Calculated properties

Calculations on the reaction Rh(cod)(Cp)* + H* → Rh(cod)* + CpH* on Rh(211) precovered with 11.2 H per nm² (1.78 nm² cell, cod: 1,5-cyclooctadiene) with harmonic transition-state theory on rev-vdW-DF2 (remark: this method missed its lab check on clean surfaces' barriers; an adsorbate's ring lies on the surface, and has nearly left its metal; the barrier may be too high, as the path starts above the reactants' lowest state; the barrier may be too low, as DFT didn't follow the whole path; DFT didn't follow the whole path; may be too fast, as any rise to the separated fragments isn't counted) yield a base-10 logarithm of the per-site forward rate constant in s⁻¹ at 200 °C and unit coverages of -1.8, a base-10 logarithm of the per-site forward rate constant in s⁻¹ at 300 °C and unit coverages of 0.8 and a base-10 logarithm of the per-site forward rate constant in s⁻¹ at 400 °C and unit coverages of 2.5.